Simulation summary

compound; case; method; remark; Hf 4f EB(defective) − EB(pristine), initial state only, single atom, 3rd highest value of 3 kinds of site at 2.6 Å from the defect centre [eV]; initial-state ΔEB(Hf 4f) w.r.t. perfect crystal (one atom at r = 2.6 Å from defect center, 2nd highest value of 3 site types at this r) [eV]; initial-state ΔEB(Hf 4f), defective minus perfect crystal, for a single atom 2.6 Å from the defect centre (highest signed value of 3 site types there) [eV]; initial-state Hf 4f core-level binding-energy shift relative to the perfect crystal (single atom 2.7 Å from the defect center, lower value of the 2 inequivalent sites at that distance) [eV]; initial-state ΔEB(Hf 4f) w.r.t. perfect crystal (one atom at r = 2.7 Å from defect center, higher-valued of 2 site types at this r) [eV]; Hf 4f EB(defective) − EB(pristine) in the initial-state picture for an atom 2.9 Å from the defect centre [eV]
monoclinic hafnium oxide; Co interstitial, charge -1; r2SCAN; "such values missed their lab check, which had only other elements; the frozen core may make Hf's shifts 10 to 20% too large"; -0.62; -0.41; -0.35; -0.57; -0.50; -0.07